Calculated properties

Task: estimate the r²SCAN on HSE06 geometries result for an interstitial H atom next to the Si vacancy in 4H-carborundum (P6₃mc, hexagonal) (4H polytype, charge -1, spin 1, on the hexagonal site of Si, about C3v symmetry, nucleus: Si with 4 C at 1.88 to 1.89 Å, 4.65 Å from the atom with the most spin, mean of 3 alike).
Answer: site spin magnetisation (Voronoi-cell integration) 0.003 electrons

Q: What does DFT-HSE06 give for an interstitial Zr atom in diamond cubic elemental silicon (Fd3̄m, cubic) (charge 0, spin 1, about C3v symmetry, nucleus: Si with 4 Si at 2.31 to 2.49 Å and 1 Zr at 2.48 Å, 2.48 Å from the atom with the most spin) (remark: the ground state is unsure; not fully relaxed)?
A: The site spin magnetisation (Voronoi-cell integration) is 0.038 electrons, the s-orbital spin population in the atom's PAW sphere is -0.002 electrons, the p-projected spin magnetization within the atom's PAW sphere is -0.004 electrons and the integrated d spin density inside the atomic PAW sphere is 0.007 electrons.

Task: estimate the PBEsol on HSE06 geometries result for Zr on Si's site next to interstitial H in α-quartz SiO2 (P3221) (charge 0, spin 1/2, about C1 symmetry, nucleus: Zr with 4 O at 1.93 to 2.19 Å, part of the defect and with the most spin) (remark: this charge is never the stable one).
Answer: site spin magnetisation (Voronoi-cell integration) 0.530 electrons

Task: estimate the PBEsol on HSE06 geometries result for interstitial O in hexagonal La2O3 (P-3m1) (charge +1, spin 1/2, about Ci symmetry, nucleus: La with 7 O at 2.37 to 2.75 Å, 4.11 Å from the atom with the most spin, mean of 2 alike) (remark: this charge is never the stable one).
Answer: site spin magnetisation (Voronoi-cell integration) 0.001 electrons

Q: What does DFT-HSE06 give for a C substitutional on N in β-trisilicon tetranitride (charge 0, spin 1/2, on the N site with 3 Si at a mean 1.73 Å, about C3h symmetry, nucleus: Si with 4 N at 1.73 Å, 4.32 Å from the atom with the most spin, mean of 6 alike)?
A: The site spin magnetisation (Voronoi-cell integration) is 0.001 electrons.

Task: estimate the PBEsol on HSE06 geometries result for the O vacancy next to a La substitutional on Hf in baddeleyite-type hafnium dioxide (charge 0, spin 1/2, on the O site with 3 Hf at a mean 2.08 Å, about C1 symmetry, nucleus: Hf with 7 O at 2.03 to 2.26 Å, 3.52 Å from the atom with the most spin).
Answer: site spin magnetisation (Voronoi-cell integration) 0.007 electrons

Q: What does DD-PBE0 on HSE06 geometries give for the Ga vacancy next to an O substitutional on As in zinc-blende gallium(III) arsenide (charge -1, spin 1/2, about Cs symmetry, nucleus: As with 4 Ga at 2.45 to 2.47 Å, 4.16 Å from the atom with the most spin, mean of 2 alike, the lower in isotropic coupling's size of 2 such)?
A: The site spin magnetisation (Voronoi-cell integration) is 0.021 electrons.

Q: What does r²SCAN on HSE06 geometries give for a Fe substitutional on Si in sinoite (disilicon dinitride oxide) (charge -1, spin 5/2, about C1 symmetry, nucleus: Si with 1 O at 1.63 Å and 3 N at 1.67 to 1.74 Å, 2.98 Å from the atom with the most spin, mean of 2 alike)?
A: The site spin magnetisation (Voronoi-cell integration) is 0.016 electrons.

Q: What does DD-PBE0 on HSE06 geometries give for a vacancy of Ge next to a vacancy of Si in zinc-blende SiGe (F-43m) (an ordered alloy, charge -2, spin 1, about Cs symmetry, nucleus: Ge with 3 Si at 2.41 to 2.42 Å, with the most spin, mean of 2 alike)?
A: The site spin magnetisation (Voronoi-cell integration) is 0.267 electrons.

Q: What does DD-PBE0 on HSE06 geometries give for a P substitutional on Al in 2H-aluminium nitride (charge +1, spin 1/2, about Cs symmetry, nucleus: P with 4 N at 1.75 to 1.84 Å, part of the defect and with the most spin) (remark: this charge is never the stable one)?
A: The site spin magnetisation (Voronoi-cell integration) is 0.368 electrons.

Q: What does r²SCAN on HSE06 geometries give for a vacancy of C next to a vacancy of C in C (Fd-3m) (charge 0, spin 1, about C2 symmetry, nucleus: C with 4 C at 1.53 to 1.55 Å, 2.43 Å from the atom with the most spin, mean of 6 alike) (remark: the ground state is unsure; may be spin-contaminated)?
A: The site spin magnetisation (Voronoi-cell integration) is 0.033 electrons.